Calculated properties

Within r²SCAN, BSb (space group F-43m) is found to have a volume of 18.1 Å³ per atom. Pb<sub>3</sub>BiV<sub>3</sub>O<sub>12</sub> (space group Cc) was studied in GGA-PBE, where its formation energy equals -1.95 eV per atom.